First-principles data

Task: estimate the SevenNet-l3i5 (machine-learned potential) result for ordered Sn0.5Ge0.5Te0.125S0.125Se0.75 in Pm, #6 (remark: doubtful: the cell and its end members may not have kept one structure).
Answer: ΔH$_{mix}$ relative to Sn$_{2}$Ge$_{2}$SSe$_{3}$ (R3m) and Sn$_{2}$Ge$_{2}$TeSe$_{3}$ (R3m) 1.753 meV atom⁻¹